DFT results

* substitutional nitrogen impurity (N_O) in low-density (5.53 g cm⁻³) amorphous InGaZnO$_4$, where the host O had bonds of 1.90, 2.02, 2.11 and 2.12 Å to Ga, Zn, In and Zn, respectively: HISS (remark: a learned potential made the glass; not checked against measurements, and a related check on crystals missed; a single hole may be bound too weakly; one site in one model) transition level below conduction band (+1/0) 1.01 eV, transition level below conduction band (0/-1) 1.52 eV, transition level above valence band (+1/0) 2.56 eV, transition level above valence band (0/-1) 2.05 eV